First-principles data

rhombohedral Ge5 Sn1 (R32)
functional: PW91
density of electronic states g(E) within roughly 0.2 eV on either side of the Fermi level: 0.508 states/eV per atom

rhombohedral ordered InTe₀.₅S₀.₅ (R3̄m)
functional: r²SCAN
density of electronic states g(E) within roughly 0.2 eV on either side of the Fermi level: 0.496 states/eV per atom
mean Fermi velocity ⟨vF⟩: 6.990 10⁵ m/s

tetragonal PbTi₂SnS₆ (lead titanium tin sulfide) (P4/mmm)
functional: GGA-PBE
density of electronic states g(E) within roughly 0.2 eV on either side of the Fermi level: 0.292 states/eV per atom

Ge2Ga2Te5 (P-3m1), -0.8% biaxial strain in the (0001) plane
functional: rev-vdW-DF2
remark: doubtful
density of electronic states g(E) within roughly 0.2 eV on either side of the Fermi level: 0.404 states/eV per atom
ΔE vs. the undeformed cell: 0.899 meV atom⁻¹

Y2Re4SiGeC2 (Amm2)
functional: SCAN
density of electronic states g(E) within roughly 0.2 eV on either side of the Fermi level: 0.445 states/eV per atom

TiSe2, sheet, -1.2% biaxial strain in its plane
functional: GGA-PBEsol
density of electronic states g(E) within roughly 0.2 eV on either side of the Fermi level: 0.332 states/eV per atom
ΔE vs. the undeformed cell: 2.634 meV atom⁻¹
average in-plane stress σ2D (+ tensile, − compressive): -1.041 N/m

Ni3Sn2Sb2 (Cm), +3% biaxial strain in the (001) plane
functional: GGA-PBEsol
density of electronic states g(E) within roughly 0.2 eV on either side of the Fermi level: 0.455 states/eV per atom
ΔE vs. the undeformed cell: 16.87 meV atom⁻¹
average of the two in-plane principal stresses (tension taken as positive): 4.864 GPa

tetragonal intermetallic MgCu₂ (I4/mmm), [100] axis strained uniaxially by -3%
functional: PW91
density of electronic states g(E) within roughly 0.2 eV on either side of the Fermi level: 0.324 states/eV per atom
mean Fermi velocity ⟨vF⟩: 10.41 10⁵ m/s

hexagonal intermetallic Ag₄InBi (P6̄m2), at a pressure of 8 GPa
functional: AM05
density of electronic states g(E) within roughly 0.2 eV on either side of the Fermi level: 0.300 states/eV per atom

hexagonal intermetallic VAl (P6̄m2), (0001) in-plane biaxial strain of +1.5%
functional: revPBE
density of electronic states g(E) within roughly 0.2 eV on either side of the Fermi level: 0.736 states/eV per atom
mean Fermi velocity ⟨vF⟩: 3.438 10⁵ m/s
ΔE vs. the undeformed cell: 6.511 meV atom⁻¹
average of the two in-plane principal stresses (tension taken as positive): 4.358 GPa

Ta2Nb2CN3 (I4/mmm), at 7.5 GPa
functional: GGA-PBEsol
density of electronic states g(E) within roughly 0.2 eV on either side of the Fermi level: 0.433 states/eV per atom

K2ZrWO6 (P4/mmm)
functional: GGA-PBE
density of electronic states g(E) within roughly 0.2 eV on either side of the Fermi level: 0.095 states/eV per atom